DFT results

## Ga$_7$P$_4$As$_3$ (space group Cm), neutral As-on-Ga antisite (site 7 of 7), 42-atom supercell
hybrid DFT (HSE06) results
theoretical largest energy gap near the Fermi level: 0.728 eV
theoretical occupied-unoccupied gap: 0.728 eV